Calculated properties

rhombohedral MoS2(0001) with a cubic GaN(111)A overlayer; r2SCAN+rVV10 with HSE06 band edges; VBO (GaN relative to MoS2): -2.02 eV; CBO (GaN relative to MoS2): -0.430 eV
CaMg2As2(10-11)/orthorhombic CsPbBr3(010) interface; r2SCAN+rVV10; work of interfacial separation: 0.653 J m-2; shortest interatomic distance across the interface: 2.60 angstrom; interfacial dipole energy: -1.13 eV
W0.25Mo0.75Se2/MoSe2 bilayer; r2SCAN+rVV10 with HSE06 band edges (remark: this method failed a lab check: barrier for holes); VBO (MoSe2 relative to W0.25Mo0.75Se2): -0.102 eV
CaBe2Ge2-type GdIr2Si2; r²SCAN; V/N: 17 Å³ per atom
YPt2(110)/ZrGeTe4(010) interface; r2SCAN+rVV10; shortest interatomic distance across the interface: 2.55 angstrom; interfacial dipole energy: 0.124 eV
Pmn21 Ag3PSe4(110) on Fdd2 TiP2S6(110); r2SCAN+rVV10; work of interfacial separation: 0.195 J m-2; shortest interatomic distance across the interface: 2.51 angstrom; interfacial dipole energy: -0.153 eV
TiSi2(111) (Fddd)/GeSe(100) interface; r2SCAN+rVV10 with HSE06 band edges (remark: this method failed a lab check: a barrier's change between two metals on one substrate); ΦBn: 0.904 eV; ΦBp: 0.428 eV
Si2N2O(110)/cubic ZrO2(110) interface; r2SCAN+rVV10; work of interfacial separation: 2.37 J m-2; shortest interatomic distance across the interface: 1.64 angstrom; interfacial dipole energy: 1.94 eV